Task: estimate the GFN1-xTB (tight binding) result for monoclinic SnSi4C2Ge3 (Cm) (+2% strain along the [001] axis, no transverse cell relaxation).
Answer: DOS within ~0.2 eV of EF 0.027 states/eV per atom, strain energy 4.479 meV per atom and uniaxial stress (+ tensile, − compressive) 3.908 GPa

Q: What does DFT (PBEsol) give for safflorite (cobalt diarsenide) (Pnnm)?
A: The DOS within ~0.2 eV of EF is 0.317 states/eV per atom.